Within hybrid DFT (HSE06), ScCr2Te4 [C2/m] is found to have a calculated electronic band gap of 0.0 eV.

Ca5Zn2Sb (calcium zinc antimonide) [Fmmm, orthorhombic] was studied in r2SCAN-L, where its electronic DOS in a window of about ±0.4 eV centered on the Fermi energy equals 0.869 states/eV per atom.

The (11-20) face of NNp2Sb [R-3m, rhombohedral] (d_slab = 10.0 Å) was studied in DFT (PBEsol), where its calculated electronic band gap equals 0.0 eV.

Al4Ba4NOP4 [Cmmm, orthorhombic] was studied in DFT (r2SCAN), where its electronic DOS in a window of about ±0.4 eV centered on the Fermi energy equals 0.314 states/eV per atom and its formation energy referenced to the I4/mmm phases of Ba2Al2P2O and Ba2Al2P2N equals -13.19 meV atom⁻¹.

the Nb-Zn-Mg-In compound Nb6Zn2Mg3In [I4mm, tetragonal] was studied in DFT (r2SCAN), where its electronic DOS in a window of about ±0.4 eV centered on the Fermi energy equals 0.564 states/eV per atom and its formation energy referenced to the P4/mmm phases of Nb3ZnIn2 and Nb3ZnMg2 equals -41.59 meV atom⁻¹.

A neutral vacant sulfur site (Va(S)) (next to 2 Co and 2 Cu) in Co3Cu3S8 (cobalt copper sulfide) [R-3m, rhombohedral] (supercell of 28 atoms) was studied in DFT (r2SCAN), where its average outward breathing displacement of the defect's nearest neighbours equals 0.197 Å and its largest host-atom relaxation distance equals 0.469 Å.

Within DFT (r2SCAN), Hf10PtSb5 (hafnium platinum antimonide) [C2, monoclinic] is found to have an a-axis lattice constant of 12.32 Å, a lattice constant b of 10.99 Å and a lattice constant c of 5.578 Å.

CdGa2GeO6 [C2/c, monoclinic] was studied in DFT (PBEsol) (remark: doubtful), where its hole conductivity effective mass (directional harmonic mean) equals 7.765 m_e.

A neutral vacant oxygen site (Va(O)) (site 4 of 4) in CaZrTi2O7 (calcium zirconium titanium oxide) [C2, monoclinic] (33-atom supercell, elemental reference states) was studied in r2SCAN+D3(BJ), where its energy of formation equals 6.3 eV.

Within MS-PBEl, neutral antisite nickel on the bismuth sublattice (Ni(Bi)) in Ni-In-Bi compound Ni2In2Bi [P3m1, trigonal] (30-atom supercell, elemental reference states) (remark: doubtful: it includes the strain energy of another functional's geometry) is found to have an energy of formation of 0.0 eV.

Within hybrid DFT (HSE06), the Al-Cu-Ni compound Al27Cu2Ni16 [C2/m, monoclinic] (dopants close together) (remark: doubtful: it includes the strain energy of another functional's geometry) is found to have a pair association energy (negative favors association) of 0.025 eV.

Within DFT (r2SCAN), a film, in (11-20) orientation, of Sr-Cu compound SrCu3 (thickness of about 10 Å, with substitution of the outermost Cu by Au) is found to have a work function Φ of 3.4 eV.

Within DFT (PBEsol), indium on the aluminum site (In(Al)) (site 2 of 2) in Al4As7Ga4P [R3, rhombohedral] (1-in-8 replacement) is found to have a calculated energy gap between occupied and unoccupied states of 0.000 eV.

Within DFT (PBEsol), As2BaO8Zr [C2/m, monoclinic] is found to have a calculated max. energy gap near E_F of 3.757 eV and a calculated energy gap between occupied and unoccupied states of 3.757 eV.

The (11-20) face of MoCo3Si5 (molybdenum cobalt silicide) [P3m1, trigonal] (d_slab = 3.8 Å) was studied in MACE-MPA-0 (machine-learned potential), where its surface energy γ equals 1.8 J m⁻².

A sheet of Hf2Zr2S7Se [Cm] (1 layer) was studied in r2SCAN+D3(BJ), where its mean nearest-neighbour (NN) spacing equals 2.552 Å, its thickness t measured between outermost atomic centres equals 3.084 Å, its a-axis lattice constant equals 3.668 Å and its lattice constant b equals 12.70 Å.

The (100) face of CaMgP (calcium magnesium phosphide) [I4/mmm, tetragonal] (d_slab = 8.2 Å) was studied in DFT (r2SCAN), where its VBM depth below vacuum equals 3.2 eV.

Within PET-MAD-S 1.6+D3(BJ) (machine-learned potential), CuAlTe2 [Pm] (remark: without LO-TO splitting) is found to have a top zone-centre optical mode of 360 cm^-1.

CoPdO3 (cobalt palladium oxide) [R-3, rhombohedral] was studied in SCAN+rVV10, where its electronic DOS in a window of about ±0.4 eV centered on the Fermi energy equals 0.695 states/eV per atom.

Within PET-OMAD-S (machine-learned potential), the (100) face of Ta-Nb-W-Ru compound Ta2NbWRu2 [Cmmm, orthorhombic] (d_slab = 6.7 Å) is found to have a surface energy γ of 2.7 J m⁻².

TaNb3S8 (tantalum niobium sulfide) [R-3m, rhombohedral] was studied in MACE-MPA-0 (machine-learned potential) (remark: doubtful: it includes the strain energy of another functional's geometry), where its formation energy referenced to the R-3m phases of TaS2 and NbS2 equals -5.445 meV atom⁻¹.

Within DFT (PBEsol), the (001) surface of ScPtAl [Pnma] (15.0 Å film) is found to have a surface energy γ of 1.8 J m⁻².

Neutral antisite palladium on the aluminum sublattice (Pd(Al)) (13-fold site) in La-Ru-Pd-Al compound LaRuPd2Al4 [R-3m, rhombohedral] (supercell of 32 atoms) was studied in rMS-RPBEl, where its electronic DOS in a window of about ±0.4 eV centered on the Fermi energy equals 0.420 states/eV per atom.

A neutral vacant copper site (Va(Cu)) in Mg-Ag-Cu compound Mg3AgCu2 [P4/mmm, tetragonal] (supercell of 24 atoms) was studied in DFT (r2SCAN), where its average outward breathing displacement of the defect's nearest neighbours equals -0.016 Å and its largest host-atom relaxation distance equals 0.083 Å.